First-principles data

According to TASK, near-interface N_O plus H in an a-Al2O3/a-InGa3Zn2O8 stack (0.2 Å into the amorphous InGa3Zn2O8 from interface 1) (remark: one site in one model; shallow levels aren't counted; the passivant doesn't stay bonded at the defect; includes a wider rearrangement of the stack; a more oxidized form may be more stable; its depth differs with its charge) has a lowest-formation-energy charge state with the Fermi level at the valence band edge of amorphous InGa3Zn2O8 of 6 e and a q at EF = E_CBM of amorphous InGa3Zn2O8 of 0.00 e.